Simulation summary

GGA-PBEsol run on Zn₂AuY₃ in No. 164 finished: lowest optical phonon at the zone centre (negative if imaginary) = 45.86 cm⁻¹
EAM (force field) run on TiWCu in P4/nmm finished: lowest optical phonon at the zone centre (negative if imaginary) = 99.79 cm⁻¹
GGA-PBEsol run on Rh₃YP in No. 107 finished: lowest optical phonon at the zone centre (negative if imaginary) = 118.1 cm⁻¹
PET-MAD-S 1.6 (machine-learned potential) run on Ti₂Sc₂Ge₂N in No. 139 finished: lowest optical phonon at the zone centre (negative if imaginary) = 121.0 cm⁻¹